Computed values

BaZr0.25Hf0.75O3/LaSc0.25Y0.75O3 on LaInO3(001) by a dielectric-dependent hybrid + SOC => hole barrier from the first layer into the second -0.387 eV, theoretical first layer's gap 5.571 eV, theoretical second layer's gap 6.692 eV
hexagonal NbN(10-11)/orthorhombic Sb₂Se₃(100) interface by r²SCAN+rVV10 with HSE06 band edges (remark: this method failed a lab check: a barrier's change between two metals on one substrate) => electron barrier 0.11 eV, hole barrier 1.23 eV
I-4 Zr3Te(110) on P63/mmc Zr(0001) by r²SCAN+rVV10 => work of separation 3.69 J/m², shortest distance across 2.81 Å, contact potential -0.83 eV
orthorhombic Cu₂CdSiSe₄(110)/orthorhombic InGaN₂(110) [wurtzite (10-10)] interface by r²SCAN+rVV10 with HSE06 band edges => valence offset (film less substrate) 0.16 eV, conduction offset (film less substrate) 0.14 eV
orthorhombic HfTe₅(010)/monoclinic GdTaO₄(010) interface by r²SCAN+rVV10 => shortest distance across 3.20 Å, interface dipole -0.40 eV
Nb(110) bonded to C49-structured HfSi₂(101) by r²SCAN+rVV10 (remark: this method failed its lab check) => work of separation 3.62 J/m², work of adhesion (at most twice the metal's surface energy) 3.62 J/m², contact angle 63 degrees
Ta(110) bonded to Sr-terminated orthorhombic perovskite-structured SrZrO₃(101) by r²SCAN+rVV10 => spacing 2.42 Å
hexagonal SrPd₅(10-10)/cubic Nb₃Au(110) interface by r²SCAN+rVV10 => work of separation 4.87 J/m², shortest distance across 2.49 Å, contact potential 1.16 eV
GaP(100) contacted by Hf by r2SCAN => interface energy -1.46 J/m²
Y(0001) on BeO(10−10) (wurtzite structure) by r²SCAN+rVV10 (remark: this method failed its lab check) => work of separation 1.08 J/m², work of adhesion (at most twice the metal's surface energy) 1.08 J/m², contact angle 96 degrees
Re(0001) on TaN-ended Ta2N(10−11) (ε-Fe2N structure) by r²SCAN+rVV10 => work of separation 3.59 J/m², work of adhesion (at most twice the metal's surface energy) 3.59 J/m², contact angle 83 degrees, spacing 2.11 Å
cubic Cu₃Au(100)/tetragonal WO₃(001) interface by r²SCAN+rVV10 (remark: this method failed a lab check: work of separation) => work of separation 1.13 J/m²
Ga₂AsSb(110) contacted by TiCu₂Al by r²SCAN with HSE06 band edges (remark: this method failed its lab check) => electron barrier -0.15 eV, hole barrier 0.56 eV
K(110) bonded to HfO₂(−111) (baddeleyite type) by r²SCAN+rVV10 => spacing 1.92 Å
PbHfO3–Sr0.5Ba0.5HfO3 heterointerface on Sr0.5Ba0.5HfO3(001) by a dielectric-dependent hybrid + SOC => hole barrier from the first layer into the second 1.116 eV, theoretical first layer's gap 3.318 eV, theoretical second layer's gap 6.000 eV
NiSi₂(111) contact to 1L GaSe by r²SCAN+rVV10 => unrelaxed work of separation 0.375 J/m², spacing 2.983 Å, work function of the contact 4.576 eV, change of vacuum level on adding the sheet -0.058 eV